Sr3Au2 in R-3, +2.25% shear strain between [0001] and [11-20] by GGA-PBEsol => calculated band gap 0.00 eV
ordered W0.5Mo0.5S2, two-dimensional crystal by GGA-PBE => effective mass of electrons 0.41 m_0
ordered In0.75Ga0.25As in R3m, +1.6% biaxial strain in the (0001) plane by r²SCAN (remark: without LO-TO splitting) => maximum zone-center phonon frequency (no LO-TO splitting) 250 cm^-1
wurtzite CdS in P6_3mc by r²SCAN => wavenumber of the lowest-lying optical phonon at the Brillouin zone centre (negative if imaginary) 42.03 cm^-1
CaMgF4 in Cmmm, +3.6% uniaxial strain along [100] by GGA-PBE => wavenumber of the lowest-lying optical phonon at the Brillouin zone centre (negative if imaginary) 78.64 cm^-1, average ε∞ 2.037, long-wavelength refractive index n∞ averaged over polarisation directions 1.427
inverse spinel Mg2SnO4 in Imma by AM05 => volume 12.0 Å³ per atom
cementite-type Co3C by LDA => D(E) averaged from about 0.4 eV below to about 0.4 eV above EF 1.204 states/eV per atom, spin polarisation in the vicinity of the Fermi level -44.04 %, maximum local spin moment 0.942 μB
RbKCo2F6 in P4/mmm by PBE+U => magnetization M 0.00 μB per atom
ordered Ga0.75Al0.25N in Pm, Pm order with 38% unlike pairs by GGA-PBEsol => formation energy per atom -0.85 eV per atom
CoNi4Si10 in R-3m by GGA-PBEsol => volume 12.9 Å³ per atom
Ta3Nb2C5 in C2/m by PET-OMat-S (machine-learned potential) (remark: without LO-TO splitting) => maximum zone-center phonon frequency (no LO-TO splitting) 598 cm^-1
VZrS2Se2 in P-3m1 by PBE+D3(BJ) => D(E) averaged from about 0.2 eV below to about 0.2 eV above EF 0.422 states/eV per atom, spin polarisation in the vicinity of the Fermi level 63.20 %, maximum local spin moment 1.192 μB
Ge3HfO8 in C2/m by SCAN => calculated band gap 2.57 eV
BiAlO3 in C2/m by GGA-PBE => volume 13.0 Å³ per atom
BaSrZrSnO6 in P4/mmm by MACE-MPA-0 (machine-learned potential) => volume 14.7 Å³ per atom
Zr2CoNiIn in Cmmm, -1.5% biaxial strain in the (001) plane by GGA-PBEsol => D(E) averaged from about 0.2 eV below to about 0.2 eV above EF 0.782 states/eV per atom, energy difference ΔE with respect to the unstrained lattice 4.953 meV/atom, average in-plane normal stress (+ tensile, − compressive) -2.943 GPa